[SCAN] NbMo2CrN4 (P3m1, trigonal): reflectance at 589 nm = 56.61 %, refractive index at 589 nm = 2.595, extinction coefficient at 589 nm = 3.316, refractive index at 193 nm = 2.104, extinction coefficient at 193 nm = 1.643